First-principles data

| Compound | Symmetry | System | Functional | Result |
|---|---|---|---|---|
| ScRhAu₂ | I4̄m2 | gold-site copper (site 2 of 2), site fraction 1/16 | HSE12 | density of states N(E) averaged over approximately EF ± 0.4 eV 0.293 states/eV per atom |
| ordered Sn₀.₂Ge₀.₈ | Cm | tin-site bismuth (site 1 of 2), site fraction 1/6 | HSE12s | density of states N(E) averaged over approximately EF ± 0.4 eV 0.161 states/eV per atom |
| Ti₂CuAl₃ | P6₃/mmc | - | BEEF-vdW | density of states N(E) averaged over approximately EF ± 0.4 eV 0.749 states/eV per atom; spin polarisation of the electronic states near the Fermi level -14.12 %; maximum local spin moment 0.436 μB |
| TiTe₂ | P6₃mc | neutral hydrogen at an interstitial site, simulation box of 24 atoms | rVV10 | density of states N(E) averaged over approximately EF ± 0.4 eV 0.562 states/eV per atom |